{"compound": "Cu4PdSr", "space_group": "F-43m, #216", "method": "HISS+SOC", "calculated VBM–CBM gap [eV]": 0.00}